- Zr4SnC2Se (space group P-6m2): PBEsol (remark: without LO-TO splitting) highest optical phonon frequency at Γ 567 1/cm
- Al2GaBP4 (space group R3m), biaxially strained by +1.2% in the (0001) plane: r²SCAN calculated smallest direct gap 1.121 eV